Calculated properties

We ran HSE06 ΔSCF on an O atom (bonded to 1 B at 1.37 Å and 1 Si at 1.66 Å with an angle of 144°; bonded to the added B; 5.4 Å into the amorphous Si4O5N2 from the interface) at a Si dangling bond (backed by two N and one O) with B in place of the Si (charge 0; 4.0 Å into the amorphous Si4O5N2 from the interface) in a stack of Si4O5N2 on Si(001) (remark: atoms' shifts narrowly missed their lab check; one small model of the interface) and found that its EB(O 1s, with defect) − EB(O 1s, same atom without defect) is 0.11 eV.
When an O atom (bonded to 1 In, 2 Ga and 1 Zn; 3.63 Å from the defect) at an O vacancy (charge 0; the missing O was bonded to 1 In, 1 Ga and 1 Zn; nearest metals In at 2.3 Å, Zn at 2.3 Å, Ga at 2.6 Å, Ga at 2.6 Å and Zn at 3.2 Å) in amorphous multicomponent oxide with In, Ga and Zn cations in a mole ratio of 1:4:1 is calculated with HSE06 on r2SCAN geometries (remark: such values missed their lab check; a learned potential made the glass; it may ionize in a larger cell; includes a lasting rearrangement of the glass), the oxygen-17 quadrupolar coupling C_Q is 3.77 MHz.
When the band of the C-C stretch of CH3 bonded to C (mixed with the C-C stretch of C bonded to three C and Ru; the lower in wavenumber of 2 such; one mode per cell) at the reacting site after the step Ru(dmbd)(CO)3 → Ru(dmbd)(CO)2* + CO* (dmbd = 2,3-dimethylbutadiene) on bare W(110) (1.1 nm² cell) is calculated with r2SCAN+rVV10 (remark: not checked against measurements; the product may have lower forms), the out-of-plane IR intensity per cell is 1.3 km/mol.
We ran HSE06 hybrid DFT on substitutional sulfur on the nitrogen site next to substitutional manganese on the gallium site in alpha-GaN (spin magnetic moments of 4 and 5 μB in charge states +1 and 0, respectively, metastable in charge state +1) and found that its (1+/0) defect level above the top of the valence band is 1.17 eV and its (1+/0) defect level below the bottom of the conduction band is 2.04 eV.
When a C atom (bonded to 3 H and Si; one of 3 alike) of intact adsorbed trimethyl(pyrrolidino)silane on amorphous HfO₂ with 6.7 OH groups/nm² (adsorbed at a surface density of 0.84 × 10¹⁴ per cm²) is calculated with HSE06 ΔSCF on r2SCAN+rVV10 geometries (remark: not checked against measurements; one small patch, and a learned potential made the glass), the core-level C 1s binding-energy shift (relative to C bonded to 3 H and Si in gaseous SiMe3(NC4H8)) is -0.48 eV.
We ran r2SCAN+rVV10 on the reaction Zn-O + HCl → Zn-Cl + H-O of one molecule with one Zn-O bond in InGaZnO₄ in non-crystalline form (post-reaction, one 1.98 Å Zn–O bond taken as typical, attacked Zn bonded to 4 O, leaving O to 3 Zn and 1 In angled at 86°, 109°, 114° from the bond) (remark: a learned potential made the glass; other bonds change too; the molecule falls apart with no barrier; the attacked bond doesn't fully break) and found that its partial charge of the attacked zinc from Bader analysis is 1.30 e, its Bader charge of the leaving oxygen is -1.30 e, its Bader charge of the molecule-derived Cl is -0.65 e and its Bader charge of the transferred hydrogen is 0.64 e.
We ran rev-vdW-DF2 on SiH₃SiHSiH₃ adsorbed on Ni/Si-terminated NiSi(111) precovered with 0.6 iPr-dad per nm² (1.54 nm² cell, iPr-dad: 1,4-diisopropyl-1,4-diazabutadiene) (remark: this method missed its lab check on clean surfaces) and found that its formation energy with SiH₄(g) and H₂(g) as reference states is -1.21 eV.
We ran r2SCAN+rVV10 on rev-vdW-DF2 geometries on an ordered monolayer of the phosphonic acid C8H19O3P (R-PO(OH)2 → RPO3H* + ½ H2, R = octyl) on clean aluminum (111) surface (remark: not checked against measurements; a thicker slab binds a little more weakly; a small difference, which magnifies errors) and found that its reaction energy ΔEr per molecule inserted into the monolayer (from 3.63 to 4.15 molecules/nm², negative if downhill) is -2.8 eV and its reaction energy ΔEr per molecule inserted into the monolayer (from 4.15 to 4.84 molecules/nm², negative if downhill) is -3.2 eV.
When gaseous Ti(OMe)3(SMe) (name: (methanethiolato)trimethoxotitanium) is calculated with binary-encounter-Bethe (BEB) theory on G0W0 levels//ωB97X-D3(BJ) (remark: not checked against measurements), the total electron-impact ionization cross section at 10 eV is 0.425 Å², the total electron-impact ionization cross section at 12 eV is 1.65 Å², the total electron-impact ionization cross section at 15 eV is 4.29 Å², the total electron-impact ionization cross section at 20 eV is 9.88 Å², the total electron-impact ionization cross section at 30 eV is 17.9 Å² and the total electron-impact ionization cross section at 50 eV is 24.4 Å².
When the reaction Ti(N(CH3)2)2(NH3)(Cp)* → Ti(N(CH3)2)(NH3)(Cp)* + N(CH3)2* on N/Ti-terminated TiN(100) is calculated with rev-vdW-DF2 (remark: this method missed its lab check; the barrier may be too low, as DFT didn't follow the whole path), the reaction barrier measured from the adsorbed reactant is 0.54 eV.
When Pb on Zn's site in zinc-blende ZnSe (F-43m) (in its lowest form at each charge) is calculated with r2SCAN meta-GGA (remark: not checked against measurements), the principal value of the isotropic elastic dipole tensor, P, for q = +1 and EF = E_VBM (positive = expansive) is 10.3 eV.
We ran r2SCAN on r2SCAN+rVV10 geometries on a Cl atom (bonded to Al) of intact adsorbed AlMe2Cl on non-crystalline SiO₂ carrying 4.1 fluorine atoms per nm² of surface (adsorbed at a surface density of 0.69 × 10¹⁴ per cm²) (remark: one small patch, and a learned potential made the glass; the surface is metastable, as it has a lower form; at best metastable, as a reacted form is lower) and found that its Bader charge on Cl in the ground state is -0.82 e, its atoms-in-molecules (AIM) charge on Cl with the core vacancy present and its charge counted is 0.01 e and its extra electrons in the adsorbate's Bader volumes with the core hole relative to the ground state (overestimate of charge transfer) is 0.06.